DFT (PBEsol) predicts that the tetragonal (P42/nmc) phase of Hf0.5Zr0.5O2 doped with Ca on 3.12% of cation sites, with 1.56% of the O sites vacant for charge compensation (Zr16Hf15CaO63 SQS supercell, one configuration, matched to the polar phase's (111) plane at +1% biaxial strain, own lowest-energy orientation) (remark: the same calculation in r2SCAN+rVV10 missed its lab check; the tetragonal cell is distorted, and is tetragonal only on average) has an average low-frequency dielectric constant at constant strain of 53.2, an out-of-plane static permittivity at fixed strain, fourfold axis about 55° from the film normal of 38.4, a lowest principal clamped static permittivity ε^S of 21.5, an intermediate principal value of the clamped static dielectric tensor of 48.6 and a largest principal low-frequency dielectric constant, clamped (fixed strain) of 89.6.
DFT (r2SCAN) predicts that polar orthorhombic Hf0.5Zr0.5O2 with Te substituting for 3.12% of the cations (unstressed, disorder represented by a single Zr16Hf15TeO64 quasirandom cell) has an average low-frequency dielectric constant at constant strain of 24.4, a clamped static relative permittivity along a (long axis) of 21.9, an ε_22^S (static) of 26.5 and a static relative permittivity ε_r along the polar c-axis at constant strain of 24.8.
r2SCAN+rVV10 predicts that (Al,Ge):Hf0.5Zr0.5O2, tetragonal P42/nmc, 12.5% Al plus 6.25% Ge cation-site substitution with compensating vacancies on 3.12% of O sites (unstressed, disorder represented by a single Hf13Zr13Al4Ge2O62 quasirandom cell) (remark: this method missed its lab check; the tetragonal cell is distorted, and is tetragonal only on average) has an average low-frequency dielectric constant at constant strain of 24.3, a lowest principal clamped static permittivity ε^S of 19.4, an intermediate principal value of the clamped static dielectric tensor of 23.8 and a largest principal low-frequency dielectric constant, clamped (fixed strain) of 29.6.
r2SCAN+rVV10 gives polar orthorhombic (Pca21) ZrO2 with La on 12.5% of the cation sites and compensating vacancies on 3.12% of the O sites ((111) film at 0% biaxial strain, one quasi-random Zr28La4O62 cell) (remark: not checked against measurements; the polar phase is strongly distorted) an average low-frequency dielectric constant at constant strain of 29.7, an ε_⊥ (static, normal to the film plane, fixed strain) of 26.8, an average high-frequency dielectric constant ε_∞ of 4.94, a clamped static relative permittivity along a (long axis) of 23.9, an ε_22^S (static) of 30.7 and a static relative permittivity ε_r along the polar c-axis at constant strain of 34.6.
DFT (LDA) gives polar orthorhombic Hf0.5Zr0.5O2 (space group Pca2_1) with 12.5% of the cations replaced by In and 12.5% by Nb (unstressed, disorder represented by a single Hf12Zr12In4Nb4O64 quasirandom cell) an average low-frequency dielectric constant at constant strain of 24.3, a clamped static relative permittivity along a (long axis) of 21.6, an ε_22^S (static) of 26.5 and a static relative permittivity ε_r along the polar c-axis at constant strain of 24.8.
DFT (r2SCAN) gives indium-doped ZrO2, monoclinic P21/c polymorph, 12.5% cation-site substitution, 3.12% of O sites vacant as compensation (unstressed, disorder represented by a single Zr28In4O62 quasirandom cell) an average low-frequency dielectric constant at constant strain of 19.1, a lowest principal clamped static permittivity ε^S of 16.5, an intermediate principal value of the clamped static dielectric tensor of 19.6 and a largest principal low-frequency dielectric constant, clamped (fixed strain) of 21.2.
DFT (PBEsol) gives rutile TiO2 ((100) film strained 25% of the way to the lattice of MoO2, space group C2, the ideal rutile cell's axes, single domain at 0 K and fixed strain) (remark: the same calculation in r2SCAN+rVV10 missed its lab check; its symmetry isn't settled; undoped rutile TiO2 comes out much too soft) a Tr(ε_static)/3 of 311, a static out-of-plane permittivity of 213, a static κ along the a axis of 213, a static permittivity ε_b of 270 and a static permittivity parallel to the c axis of 449.
DFT (PBEsol) gives tetragonal ZrO2 in P42/nmc with Mo at 12.5% of the cation sites and cation vacancies at 6.25% of the cation sites for charge neutrality (unstressed, disorder represented by a single Zr26Mo4O64 quasirandom cell) (remark: the same calculation in r2SCAN+rVV10 missed its lab check; the tetragonal cell is distorted, and is tetragonal only on average) an average low-frequency dielectric constant at constant strain of 34.7, a lowest principal clamped static permittivity ε^S of 29.0, an intermediate principal value of the clamped static dielectric tensor of 35.8 and a largest principal low-frequency dielectric constant, clamped (fixed strain) of 39.4.
hybrid DFT (HSE06) predicts that polar orthorhombic ZrO2 (space group Pca2_1) with 3.12% of the cations replaced by Zn and 3.12% by W (unstressed, disorder represented by a single Zr30ZnWO64 quasirandom cell) has an average low-frequency dielectric constant at constant strain of 26.4, a clamped static relative permittivity along a (long axis) of 21.7, an ε_22^S (static) of 28.4 and a static relative permittivity ε_r along the polar c-axis at constant strain of 29.2.
DFT (PBEsol) predicts that the perovskite phase of SrHfO3 (single-domain (001) film, +1% biaxial epitaxial strain, Pnma, a_pc ≤ b_pc, at 0 K and constant strain) (remark: not checked against measurements) has a Tr(ε_static)/3 of 32.3, a static out-of-plane permittivity of 29.6, a static κ along the a axis of 33.7, a static permittivity ε_b of 33.7 and a static permittivity parallel to the c axis of 29.6.
r2SCAN+rVV10 predicts that polar orthorhombic HfO2 (space group Pca2_1) with 12.5% of the cations replaced by Gd and 12.5% by Nb (unstressed, disorder represented by a single Hf24Gd4Nb4O64 quasirandom cell) has an average low-frequency dielectric constant at constant strain of 24.3, a clamped static relative permittivity along a (long axis) of 21.0, an ε_22^S (static) of 26.5 and a static relative permittivity ε_r along the polar c-axis at constant strain of 25.3.
DFT (LDA) predicts that rutile TiO2 with 4 Al for Ti and 2 O vacancies in 12 formula units (one quasi-random cell, stress-free, space group Pm, the ideal rutile cell's axes a ≤ b, single domain at 0 K and fixed strain) (remark: the same calculation in r2SCAN+rVV10 missed its lab check; undoped rutile TiO2 comes out much too soft) has a Tr(ε_static)/3 of 35.9, a static κ along the a axis of 36.9, a static permittivity ε_b of 36.9 and a static permittivity parallel to the c axis of 34.0.
DFT (PBEsol) predicts that the tetragonal (P42/nmc) phase of HfO2 doped with Cr on 6.25% of cation sites, with 1.56% of the O sites vacant for charge compensation (unstressed, disorder represented by a single Hf30Cr2O63 quasirandom cell) (remark: the same calculation in r2SCAN+rVV10 missed its lab check; the tetragonal cell is distorted, and is tetragonal only on average; functionals disagree widely) has an average low-frequency dielectric constant at constant strain of 44.6, a lowest principal clamped static permittivity ε^S of 18.7, an intermediate principal value of the clamped static dielectric tensor of 41.9 and a largest principal low-frequency dielectric constant, clamped (fixed strain) of 73.3.
DFT (LDA) predicts that TiO2 in the rutile structure ((100) film at -2% biaxial strain, space group Pnnm, the ideal rutile cell's axes, single domain at 0 K and fixed strain) (remark: the same calculation in r2SCAN+rVV10 missed its lab check; undoped rutile TiO2 comes out much too soft) has a Tr(ε_static)/3 of 155, a static out-of-plane permittivity of 176, a static κ along the a axis of 176, a static permittivity ε_b of 110 and a static permittivity parallel to the c axis of 180.
DFT (PBEsol) gives Pca2₁ HfO2 with Zr on 50% of cation sites, the dopants filling neighbouring cation planes one after another along b (Hf16Zr16O64 supercell, cell shape and volume relaxed to zero stress) an average low-frequency dielectric constant at constant strain of 24.3, a clamped static relative permittivity along a (long axis) of 21.3, an ε_22^S (static) of 26.8 and a static relative permittivity ε_r along the polar c-axis at constant strain of 24.8.
DFT (LDA) predicts that Pca2₁ HfO2 with Zr on 25% of cation sites, the dopants filling neighbouring cation planes one after another along b (Hf24Zr8O64 supercell, cell shape and volume relaxed to zero stress) has an average low-frequency dielectric constant at constant strain of 21.9, a clamped static relative permittivity along a (long axis) of 19.5, an ε_22^S (static) of 24.3 and a static relative permittivity ε_r along the polar c-axis at constant strain of 22.0.